Calculations on Ba₆AsS₄ in Cmcm, No. 63 with r2SCAN+rVV10 yield a volume of 34.9 Å³ per atom.